Computed values

r2SCAN+rVV10 predicts that the (11-1) surface of Na2C2O4 (space group P21/c) has an ionization energy of 6.2 eV. r²SCAN predicts that the (102) surface plane of lanthanum copper oxysulfide (space group P4/nmm) has an ionization energy of 3.6 eV. r²SCAN gives the (211) surface plane of cubic pyrochlore yttrium digermanate an ionization energy of 6.0 eV. r²SCAN gives the (010) surface plane of Cu3AsSe2S2 (space group Pmn2_1) an ionization energy of 4.9 eV.